[r2SCAN] a-InGaZnO4, O atom (bonded to 1 In, 1 Ga and 2 Zn; 2.53 Å from the defect) at interstitial H (charge -1; as H on metal; nearest metals Zn at 1.7 Å, In at 1.9 Å, Zn at 2.4 Å, In at 3.1 Å and Ga at 3.5 Å) (remark: not checked against measurements; a learned potential made the glass; usually not the lowest form at this charge; without the cell's charged background, about 0.2 eV higher per unit of positive charge; with the core hole its sign may differ): initial-state O 1s core-level binding energy shift relative to the O average in the defect-free film = -0.58 eV, initial-state chemical shift of the O 1s XPS binding energy from the same atom's defect-free value = -0.39 eV